First-principles data

Calculations on Sb substituting for one Mo atom at a depth of 0.6 Å in Si-terminated Mo3Si(110) (Sb relaxes off the site) with rev-vdW-DF2 yield a height of Sb above the clean surface's top atoms of 0.95 Å, a displacement of Sb from the lattice site of 2.38 Å, a distance from Sb to the nearest Si of 2.68 Å, a distance from Sb to the nearest Mo of 2.91 Å, a Bader charge of Sb of 0.02 e and a largest displacement of a host atom of 0.09 Å.

With rev-vdW-DF2, we obtain for Sb substituting for one Nb atom at a depth of 0.7 Å in Si-terminated NbSi2(10-12) (Sb relaxes off the site) a height of Sb above the clean surface's top atoms of 1.14 Å, a displacement of Sb from the lattice site of 2.38 Å, a distance from Sb to the nearest Si of 2.64 Å, a distance from Sb to the nearest Nb of 3.00 Å, a Bader charge of Sb of -0.02 e and a largest displacement of a host atom of 0.84 Å.

With rev-vdW-DF2, we obtain for Sb substituting for one Zr atom at a depth of 4.3 Å in Si-terminated ZrSi2(021) (axes c < a < b) a height of Sb above the clean surface's top atoms of -4.22 Å, a displacement of Sb from the lattice site of 0.48 Å, a distance from Sb to the nearest Si of 2.65 Å, a Bader charge of Sb of 0.22 e and a largest displacement of a host atom of 0.33 Å.

With rev-vdW-DF2, we obtain for Al/Ni-terminated NiAl(110) with one Ni atom 0.2 Å below the surface replaced by Sb (Sb relaxes off the site) a height of Sb above the clean surface's top atoms of 1.41 Å, a displacement of Sb from the lattice site of 1.61 Å, a distance from Sb to the nearest Al of 2.88 Å, a distance from Sb to the nearest Ni of 3.09 Å, a Bader charge of Sb of -0.65 e and a largest displacement of a host atom of 0.11 Å.

With rev-vdW-DF2, we obtain for a single Sb dopant replacing a host atom 4.6 Å under the Nb(110) surface a height of Sb above the clean surface's top atoms of -4.54 Å, a displacement of Sb from the lattice site of 0.03 Å, a distance from Sb to the nearest Nb of 2.91 Å, a Bader charge of Sb of -0.85 e and a largest displacement of a host atom of 0.11 Å.

Calculations on Al/Co-terminated CoAl(110) with one Co atom 2.1 Å below the surface replaced by Sb with rev-vdW-DF2 (remark: metastable, as a structure with a displaced host atom lies over 1 eV lower) yield a height of Sb above the clean surface's top atoms of -1.67 Å, a displacement of Sb from the lattice site of 0.47 Å, a distance from Sb to the nearest Co of 2.51 Å, a distance from Sb to the nearest Al of 2.65 Å, a Bader charge of Sb of -0.77 e and a largest displacement of a host atom of 0.67 Å.

Calculations on Sb in place of one Ni atom in the top plane of the Ni-terminated δ-Ni2Si(100) surface (axes b < a < c) with rev-vdW-DF2 yield a height of Sb above the clean surface's top atoms of 0.63 Å, a displacement of Sb from the lattice site of 0.64 Å, a distance from Sb to the nearest Ni of 2.74 Å, a distance from Sb to the nearest Si of 2.75 Å, a Bader charge of Sb of 0.25 e and a largest displacement of a host atom of 0.41 Å.